formula; space group; system; functional; remark; result; experimental value
Rh₇Yb₄Ge₆; Im3̄m; -; r²SCAN; -; "N(E) within ~0.4 eV of E_F 1.433 states/eV per atom; electron spin polarization in an energy window around E_F -58.95 %; maximum spin magnetic moment on a single atom 0.382 μ_B"; -
ScAsTe; -; (010)-cut slab, about 8 Å thick (on the ordered crystal's own axes), with Sb for the outermost As; r²SCAN; -; E_vac − E_F 4.7 eV; -
Ti2CrIr; Fm-3m; -; WC; -; magnetic moment per atom 0.1 μB/atom; -
AlIn₂Sc₄N₇; C2/m; neutral missing N atom (next to 2 Al, 2 In and 2 Sc), 42-atom cell, from the pure elements; DFT-LDA; doubtful: it includes the strain energy of another functional's geometry; E_form 3.2 eV; -
Ni₆Pt₅V; Immm; (001) slab, 16.9 Å film; HISS; -; E_vac − E_F 5.1 eV; -
ordered In₀.₂Al₀.₈Sb; I4̄m2; neutral Al-on-Sb antisite defect (site 3 of 3), 30-atom cell, from the pure elements; PET-OMat-S (machine-learned potential); -; E_form 2.3 eV; -
Cs2ZnSbH; P21/m; -; r²SCAN; doubtful; hole effective mass (harmonic mean over directions) 0.354 m₀; -
ZrAgAl; P-6m2; (11-20) surface, 6.7 Å film; HSE; -; E_vac − E_F 4.2 eV; -
ordered Na₀.₈Li₀.₂I; Immm; -; HSE; -; volume 33 Å^3/atom; -
InHgTlBr₃Cl₃; P1; -; r²SCAN; -; "calculated density 4.809 g/cm³; lattice constant b 6.955 angstrom; mean Br–neighbor distance (2 nearest neighbors) 2.731 angstrom"; -
HgCd₂STe₂; I4̄m2; neutral Cd-on-Te antisite defect, 30-atom cell; TM; -; "computed largest eigenvalue gap in the neighborhood of the Fermi level 0.454 eV; computed HOMO-LUMO energy gap ΔE_HL 0.235 eV"; -
BiSc₅; Cmmm; -; MACE-MPA-0 (machine-learned potential); -; "G_VRH 27.80 GPa; E_VRH 71.30 GPa; Hill-averaged Poisson ratio 0.282; longitudinal acoustic velocity (polycrystalline average) 4.304 km/s; polycrystalline transverse sound velocity 2.370 km/s; θ_D from elastic constants 271.7 K"; -
ordered Ba₀.₅Sr₁.₅Zn; P4mm; -; PET-OMat-S (machine-learned potential); -; bulk modulus 16 GPa; -
Cu₃Pd₃Cr; -; (0001)-cut slab, about 11 Å thick (on the ordered crystal's own axes), with Ti for the outermost Cr; PBEsol+DMFT; -; "largest local d moment surviving at long times in the paramagnet 4.107 μ_B; maximum equal-time d-shell moment 4.220 μ_B"; -
Zn₂PdHf; F4̄3m; (110) slab, 4.4 Å film; MS-PBEl; doubtful: it includes the strain energy of another functional's geometry; E_surf 1.4 J/m^2; -
Al₄SrO₇; C2/c; substitutional Nb impurity at the Sr site, 1 in 4; HSE; -; "computed largest eigenvalue gap in the neighborhood of the Fermi level 3.285 eV; computed HOMO-LUMO energy gap ΔE_HL 2.127 eV; total spin magnetic moment of the cell 3 μ_B; maximum spin magnetic moment on a single atom 1.796 μ_B"; Al4SrO7 (C2/c): optical gap = 5.11 eV (powder, doped with 15% Dy3+, combustion synthesis, UV absorption)